Simulation summary

Q: What does DD-r²SCANH give for ZnMg3O4 [#47] (pressure: 12 GPa)?
A: The calculated smallest direct gap is 7.594 eV.